Formula; Space group; Method; Average bond length from As to its 6 closest atoms [Å]
AsC4Nb8PZn2; Imm2; r2SCAN meta-GGA; 2.604